{"compound": "β-(Al0.25Ga0.75)2O3/β-(Al0.75In0.25)2O3 heterojunction, strained to β-(Al0.25Ga0.75)2O3 (001)", "method": "a dielectric-dependent hybrid with spin–orbit coupling", "remark": "this method failed a lab check: barrier for holes", "valence band offset of β-(Al0.25Ga0.75)2O3 with respect to β-(Al0.75In0.25)2O3 [eV]": 0.247}
{"compound": "Y0.5Bi0.5ScO3/Sr0.5Ca0.5Zr0.5Ti0.5O3 heterojunction, strained to Sr0.5Ca0.5Zr0.5Ti0.5O3 (001)", "method": "a dielectric-dependent hybrid with spin–orbit coupling", "valence band offset of Y0.5Bi0.5ScO3 with respect to Sr0.5Ca0.5Zr0.5Ti0.5O3 [eV]": 1.192, "calculated bandgap of Y0.5Bi0.5ScO3 [eV]": 4.195, "calculated bandgap of Sr0.5Ca0.5Zr0.5Ti0.5O3 [eV]": 4.692}